Calculated properties

| Crystal | Space group | Case | Functional | Remark | Eb of interstitial O to the vacancy (no ZPE, Eb > 0 for attraction) [eV] | Zero-point-corrected vacancy binding energy E_bind of interstitial O (ZPE from r2SCAN, positive when binding is favorable) [eV] |
|---|---|---|---|---|---|---|
| VSi2 | P6_222 | oxygen trapped by the silicon vacancy, O adjacent to 1 Si and 2 V | PBEsol on rescaled r²SCAN geometries | not checked against measurements | 1.97 | 1.99 |